First-principles data

Task: estimate the DFT-PBE result for calcium zirconium tin oxide (Ca2ZrSnO6) (P4/mmm, #123) (in the unit cell of Sr2ZrSnO6) (remark: doubtful).
Answer: hole effective mass m_h* harmonically averaged over directions 1.436 mₑ

Task: estimate the DFT-PBE result for indium lithium oxide (In3Li5O4) (C2/m, #12).
Answer: density of states N(E) averaged over approximately E_F ± 0.4 eV 0.174 states/eV per atom

Q: What does DFT (LDA) give for ordered Sn0.5Ge0.25Si0.25 (P-4m2, #115)?
A: The wavenumber of the lowest-lying optical phonon at the Brillouin zone centre (negative if imaginary) is 62.04 cm⁻¹.

Task: estimate the WC result for ordered Al0.5Ga0.5P (P-4m2, #115).
Answer: CBM effective mass 0.35 mₑ

Q: What does PBE+U give for lithium vanadium fluoride (Li2VF5) (C2/c, #15)?
A: The magnetic moment is 0.25 μ_B/atom.

Q: What does DFT-PBE give for manganese cobalt phosphide (MnCoP) (P-62m, #189) (biaxial ε_∥ = +1.2%, (0001) plane)?
A: The density of states N(E) averaged over approximately E_F ± 0.2 eV is 0.526 states/eV per atom, the spin polarization near the Fermi level is -55.93 %, the largest single-site spin moment (m_max) is 2.730 Bohr magnetons, the elastic strain energy is 3.527 meV atom⁻¹ and the average in-plane normal stress (+ tensile, − compressive) is 4.081 GPa.

Q: What does vdW-DF-cx give for In2Ga2As3Sb (P3m1, #156)?
A: The volume is 27.9 Å3/atom.

Task: estimate the DFT (LDA) result for strontium palladium germanide (SrPd2Ge2) (I4/mmm, #139) (in the unit cell of SrNi2Ge2).
Answer: density of states N(E) averaged over approximately E_F ± 0.2 eV 0.591 states/eV per atom

Task: estimate the DFT (LDA) result for Co2Si (Fm-3m) (spins ferromagnetic).
Answer: calculated band gap 0.00 eV
When Co2Si (Pnma) is measured, the band gap is 0 eV (metallic, no gap).

Task: estimate the DFT-PBEsol result for ordered Mg0.5Zn0.5O (R-3m, #166) ((0001)-plane biaxial strain: -4.5%, cell clamped out of plane).
Answer: wavenumber of the lowest-lying optical phonon at the Brillouin zone centre (negative if imaginary) 198.4 cm⁻¹ and average high-frequency dielectric constant 3.843

Q: What does MACE-MPA-0+D3(BJ) (machine-learned potential) give for WMo3S8 (Pmm2) (-1.5% biaxial strain in the (010) plane)?
A: The elastic strain energy is 9.472 meV atom⁻¹ and the average in-plane normal stress (+ tensile, − compressive) is -5.863 GPa.

Task: estimate the DFT-PBE result for ordered Cd0.5Zn0.5O (P3m1, #156).
Answer: wavenumber of the lowest-lying optical phonon at the Brillouin zone centre (negative if imaginary) 66.66 cm⁻¹